{"compound": "ZrRuIrAl", "space_group": "F-43m, No. 216", "method": "WC", "remark": "doubtful: the gap is so narrow that the bands may be crossed or inverted", "calculated min. direct gap [eV]": 0.156}
{"compound": "Cu2MgSiSeTe3", "space_group": "Cm, No. 8", "method": "r2SCAN+SOC", "calculated min. direct gap [eV]": 0.948}